Within PET-OMat-S (machine-learned potential), V3Mo3Ni2 (R32) is found to have a formation energy of -0.09 eV per atom.
Within DFT (r2SCAN), Pt5Pd3 (R-3m) is found to have a formation energy of -0.04 eV per atom.
Within MS-B86bl, CsCl-type cobalt monosilicide is found to have a formation energy of -0.44 eV per atom. In experiments on CoSi (P213), the formation enthalpy is -100 kJ/mol, or -0.52 eV/atom (298 K).
In2B3As2Sb3 (Imm2) was studied in DFT (r2SCAN), where its formation energy equals 0.26 eV per atom.
LaSc2Cu (P4mm) was studied in r2SCAN+SOC, where its formation energy equals -0.03 eV per atom.
CsIrO2 (P-3m1) was studied in SevenNet-l3i5 (machine-learned potential), where its formation energy equals -0.61 eV per atom.
MgPdAgIn (F-43m) was studied in AM05, where its formation energy equals -0.42 eV per atom.
Within DFT (LDA), SrMn2Sn2 (I4/mmm) (remark: doubtful: it includes the strain energy of another functional's geometry) is found to have a formation energy of -0.01 eV per atom.